Calculations on a tellurium-for-sulfur substitution in CdI2-type HfS2 with r2SCAN+rVV10 yield a nearest-neighbour Te–Hf distance, charge state +1 of 2.91 angstrom, a magnitude of the Te displacement from its lattice site for defect charge +1 of 0.38 angstrom, a nearest-neighbour Te–Hf distance, charge state 0 of 2.84 angstrom and a magnitude of the Te displacement from its lattice site for defect charge 0 of 0.35 angstrom.